LAK with a full core hole on r²SCAN geometries predicts that an O atom (neighbours Zn at 1.88 Å (which has 4 O), Zn at 2.01 Å (4 O), Zn at 2.09 Å (4 O), In at 2.20 Å (5 O)) in low-density amorphous InGaZnO4 (5.24 g/cm³) (no defects, quench #3, broadening = 1 eV, energy calibrated to expt. ZnO peak) (remark: such values missed their lab check; a learned potential made the glass) has an O K-edge XANES onset energy at σ = 0.25 Mb of 531.53 eV, an O K-edge absorption centroid position in the 528–548 eV window of 538.28 eV, an O K-edge XAS peak position (1st of 3 peaks) of 535.9 eV, a position of the 2nd of 3 oxygen K-edge absorption peaks of 540.7 eV and a position of the 3rd of 3 oxygen K-edge X-ray absorption peaks of 543.8 eV.